DFT results

DFT (r2SCAN) gives Zr diffusion along the (11-21)[1-100] symmetric tilt grain boundary in hcp Ru (remark: this method missed its lab check) an E_seg relative to the most stable bulk Ru site (negative = bound) of -0.54 eV.